Crystal; Space group; Method; Remark; B_0 [GPa]
cubic TaSr6S8; No. 225; SevenNet-0 (machine-learned potential); -; 46
YVIr2Sb2; Pmn21; PET-MAD-S 1.6 (machine-learned potential); -; 125
tetragonal Cr4N3; No. 139; SevenNet-0 (machine-learned potential); -; 274
Zr5Zn4Al; P4/mmm; r2SCAN meta-GGA; doubtful: the result may have an error that comes from the set-up or the analysis; 99